Compound & Space group & System & Functional & Remark & Result \\
\hline
Cu2Ni & Fm-3m & platinum at the nickel position, substituted fraction x = 1/8 & PBEsol & doubtful: it includes the strain energy of another functional's geometry & substitution energy -0.31 eV \\
BN & - & free-standing 2D crystal & PBEsol & - & electron affinity χ 1.24 eV \\